DFT (r2SCAN) predicts that an O atom (bonded to 3 Ga; 2.47 Å from the defect) at an O vacancy holding two H (charge 0; as two H on metals; the missing O was bonded to 3 Ga; nearest metals Ga at 1.6 Å, Ga at 1.8 Å, Ga at 2.7 Å, Ga at 2.8 Å and Ga at 3.4 Å) in Ga2O3 in the amorphous phase (remark: such values missed their lab check; a learned potential made the glass) has a quadrupole coupling C_Q of ¹⁷O of 5.68 MHz and a field-gradient asymmetry η of 0.39. PBEsol + Boltzmann transport with a constant mean free path predicts that LuNiBC in P4/nmm (r2SCAN structure) (remark: not checked against measurements) has a transverse orbital magnetoresistance Δρ/ρ (averaged over three axes, with field times mean free path at 100 T nm) of 0.71 %, a transverse orbital magnetoresistance Δρ/ρ (averaged over three axes, with field times mean free path at 1000 T nm) of 21 %, a longitudinal orbital magnetoresistance Δρ/ρ (averaged over three axes, with field times mean free path at 100 T nm) of 0.15 % and a longitudinal orbital magnetoresistance Δρ/ρ (averaged over three axes, with field times mean free path at 1000 T nm) of 3.1 %. r2SCAN (VASP) predicts that Tl substituting for Al at an intrinsic stacking fault (ISF) on (111) in cubic aluminium phosphide in F-43m (q = 0) (remark: not checked against measurements) has a segregation energy (on the site nearest the fault plane, negative if bound) of -0.012 eV and a segregation energy (on the lowest site near the fault, negative if bound) of -0.022 eV. r2SCAN+rVV10 gives an isolated slab of 6 cation layers cleaved from bulk rutile TiO2 (P42/mnm) along the (101) plane (cell: 2×1, cell area: 50 Å², NH3 uptake: 1 per face per cell) (remark: not checked against measurements; these methods wrongly put other TiO2 phases below rutile) an energy relative to the bulk rutile (P42/mnm) phase and free NH3 at 0 K of 253.4 meV per cation.